[r²SCAN] ZnPdF6 in R-3: energy to give off F2 = 3.18 eV per molecule, mass that the first step gives off as F2 = 6.6 %